## cubic Ag1 Sc1 Zn2 (space group Fm-3m), (110) facet, thickness t = 13.5 Å
GGA-PBEsol results
specific surface energy: 1.37 J/m2

## V2S3 (space group R-3c), (11-20) surface, 5.6 Å film
GGA-PBEsol results
specific surface energy: 1.02 J/m2

## hexagonal Ge2 Ni6 Si1 (space group P-62m), (10-10) facet, thickness t = 11.1 Å
HSE12s results
remark: doubtful: it includes the strain energy of another functional's geometry
specific surface energy: 1.95 J/m2

## orthorhombic Ge1 Pt1 S1 (space group Pca2<sub>1</sub>), (100) facet, thickness t = 5.9 Å
DFT-LDA results
remark: doubtful: it includes the strain energy of another functional's geometry
specific surface energy: 0.90 J/m2

## monoclinic Br4 Cl2 Ir1 K2 (space group C2/m), (110) facet, thickness t = 11.5 Å
GGA-PBEsol results
specific surface energy: 0.08 J/m2

## CuZrP2 (space group P4/nmm), (100) surface, 5.3 Å film
GGA-PBEsol results
specific surface energy: 1.63 J/m2

## rhombohedral C1 Ga1 V2 (space group R-3m), (11-20) facet, thickness t = 7.3 Å
r2SCAN meta-GGA results
specific surface energy: 2.60 J/m2

## tetragonal N1 Nb1 Zr1 (space group P4/nmm), (101) facet, thickness t = 9.1 Å
HSE06 hybrid DFT results
remark: doubtful: it includes the strain energy of another functional's geometry
specific surface energy: 2.72 J/m2

## tetragonal Mo1 Rh4 Zr5 (space group P4/mmm), (110) facet, thickness t = 9.3 Å
HSE06 hybrid DFT results
remark: doubtful: it includes the strain energy of another functional's geometry
specific surface energy: 1.72 J/m2

## tetragonal Ag3 Te1 (space group I4/mmm), (100) facet, thickness t = 10.7 Å
r2SCAN meta-GGA results
specific surface energy: 0.50 J/m2

## trigonal Ba1 Si1 Sn1 Sr1 Zn2 (space group P3m1), (11-20) facet, thickness t = 8.9 Å
MACE-MPA-0 (machine-learned potential) results
specific surface energy: 0.67 J/m2

## double perovskite Ba<sub>2</sub>CdTeO<sub>6</sub>, (110) facet, thickness t = 11.8 Å
GGA-PBEsol results
specific surface energy: 0.98 J/m2

## orthorhombic Al1 Ga2 Ru3 (space group Cmmm), (100) facet, thickness t = 8.4 Å
r2SCAN meta-GGA results
specific surface energy: 2.09 J/m2

## hexagonal In1 Mg2 N1 (space group P6<sub>3</sub>/mmc), (11-20) facet, thickness t = 8.0 Å
HSE06 hybrid DFT results
remark: doubtful: it includes the strain energy of another functional's geometry
specific surface energy: 1.16 J/m2

## Zr3Rh2PdAl3 (space group P-62m), (10-10) surface, 18.5 Å film
r2SCAN meta-GGA results
specific surface energy: 2.17 J/m2

## rhombohedral ordered ScTe<sub>0.5</sub>Se<sub>0.5</sub> (space group R-3m), (10-10) facet, thickness t = 11.4 Å
PET-OMAD-S (machine-learned potential) results
specific surface energy: 0.94 J/m2

## orthorhombic Al1 In2 Ir2 Ni1 Ti3 (space group Amm2), (010) facet, thickness t = 6.3 Å
HSE06 hybrid DFT results
remark: doubtful: it includes the strain energy of another functional's geometry
specific surface energy: 2.05 J/m2

## orthorhombic Hf1 Ir1 Nb2 O8 (space group Cmmm), (010) facet, thickness t = 10.2 Å
vdW-DF2 results
remark: doubtful: it includes the strain energy of another functional's geometry
specific surface energy: 0.77 J/m2

## Ta4NbC4 (space group I4/m), (001) surface, 8.9 Å film
r2SCAN+SOC results
specific surface energy: 1.94 J/m2

## orthorhombic Ca1 La2 Zn1 (space group Immm), (001) facet, thickness t = 12.3 Å
r2SCAN meta-GGA results
specific surface energy: 0.98 J/m2

## orthorhombic ordered Na<sub>0.8</sub>Li<sub>0.2</sub>I (space group Immm), (100) facet, thickness t = 6.7 Å
r2SCAN meta-GGA results
specific surface energy: 0.25 J/m2

## tetragonal Ba1 In2 Te4 (space group P4/nbm), (101) facet, thickness t = 5.4 Å
DFT-LDA results
remark: doubtful: it includes the strain energy of another functional's geometry
specific surface energy: 0.32 J/m2

## tetragonal Ca1 Pd4 Sn2 (space group I4/mcm), (101) facet, thickness t = 5.8 Å
GGA-PBEsol results
specific surface energy: 1.15 J/m2

## cubic Cu1 Mo1 Ti2 (space group Fm-3m), (110) facet, thickness t = 8.7 Å
rev-vdW-DF2 results
remark: doubtful: it includes the strain energy of another functional's geometry
specific surface energy: 2.31 J/m2